First-principles data

Crystal  System  Theory  Remark  Mean interatomic distance of bonded Ru–Al pairs linking added atoms and substrate [angstrom]  Mean interatomic distance of bonded Ru–O pairs linking added atoms and substrate [angstrom]
hcp Ru(11-20) under a thin melt-quenched Al2O3 layer  layer of 50 atoms per nm², mean of 2 samples, 80 Å² surface cell  r²SCAN  a learned potential made the layer  2.85  2.08